First-principles data

monoclinic Cd3Mg3SSe5 [Cm, monoclinic] by TM (remark: doubtful: it includes the strain energy of another functional's geometry) => formation energy -0.90 eV per atom
orthorhombic PbAg2SnS4 [I222, orthorhombic], starting from the I222 structure, form 1 by r²SCAN => formation energy -0.39 eV per atom
Ta6W5Al [Immm] by HSE06 => formation energy -0.13 eV per atom
rhombohedral CoNi2Si4 [R-3m, rhombohedral] by r²SCAN => formation energy -0.31 eV per atom